- YBiO₄ in P2/c, #13: SevenNet-0+D3(BJ) (machine-learned potential) formation energy per atom -2.12 eV atom⁻¹
- CsCuF₃ in P4/mbm, #127, (101) surface, film 10.0 angstroms in thickness: PBEsol (remark: doubtful) E_surf 0.29 J/m2
- La2YCu3O6 in C2/m, (110) surface, 3.6 Å film: r2SCAN (remark: doubtful: it includes the strain energy of another functional's geometry) E_surf 0.82 J/m2
- NbW3S5Te3 in P3m1, As substituting for S (site 3 of 5), 1 in 15: vdW-DF2 (remark: doubtful) DOS near EF (about ±0.4 eV) 0.426 states/eV per atom